| Crystal | System | Method | Remark | Specific resistance of one spin channel alone (spin up) [fΩ m²] | Specific resistance of one spin channel alone (spin down) [fΩ m²] |
|---|---|---|---|---|---|
| symmetric Σ5 [001] tilt grain boundary on the (310) plane of CsCl-type NiAl containing Co in place of Ni | 1.29 solute atoms per nm² | LDA + Landauer transport | the same calculation in r2SCAN missed its lab check on pure metals' clean boundaries; the solute hardly binds there; the solute's site lies off the boundary plane; what a magnetic solute adds depends strongly on the functional; the functionals differ on the solute's moment; may not be converged; its magnetic state is unsure | 1.21 | 1.21 |
| Ni at the Σ11 (113)[1-10] symmetric tilt grain boundary in fcc Rh | substituting for Rh, 1.19 solute atoms per nm² | r2SCAN + Landauer transport | this method missed its lab check on pure metals' clean boundaries; what a magnetic solute adds depends strongly on the functional; the functionals differ on the solute's moment; may not be converged | 0.454 | 0.409 |
| Co-decorated (20-21)[1-210] symmetric tilt grain boundary in hcp Ru | substituting for Ru, 4.18 solute atoms per nm² | LDA + Landauer transport | the same calculation in r2SCAN missed its lab check on pure metals' clean boundaries; what a magnetic solute adds depends strongly on the functional; the functionals differ on the solute's moment; may not be converged; its magnetic state is unsure | 1.12 | 1.12 |
| Mn at the Σ9 symmetric tilt GB in fcc Cu with boundary plane (114) and tilt axis [1-10] | substituting for Cu, 3.69 solute atoms per nm² | PBEsol + Landauer transport | the same calculation in r2SCAN missed its lab check on pure metals' clean boundaries; a lower structure may exist; what a magnetic solute adds depends strongly on the functional; may not be converged | 0.293 | 0.690 |